Simulation summary

Compound	Space group	Case	Functional	Remark	Result
YPtGe2	Immm	r²SCAN geometry, a < b < c setting	LAK	-	areal ballistic conductance for transport normal to the (001) plane 0.249 ×10¹⁵ S/m²; areal ballistic conductance for transport normal to the (100) plane 0.332 ×10¹⁵ S/m²; areal ballistic conductance for transport normal to the (010) plane 0.188 ×10¹⁵ S/m²; areal ballistic conductance for transport normal to the (110) plane 0.314 ×10¹⁵ S/m²; areal ballistic conductance for transport normal to the (101) plane 0.333 ×10¹⁵ S/m²; areal ballistic conductance for transport normal to the (011) plane 0.219 ×10¹⁵ S/m²
HfOsP	P-62m	-	hybrid DFT (HSE06)	not checked against measurements; the lattice has imaginary phonons at 295 K in one or more functionals	areal ballistic conductance for transport normal to the (0001) plane 0.595 ×10¹⁵ S/m²; areal ballistic conductance for transport normal to the (10-10) plane 0.297 ×10¹⁵ S/m²; areal ballistic conductance for transport normal to the (11-20) plane 0.295 ×10¹⁵ S/m²; areal ballistic conductance for transport normal to the (10-11) plane 0.529 ×10¹⁵ S/m²; ballistic conductance per area, mean over all planes 0.425 ×10¹⁵ S/m²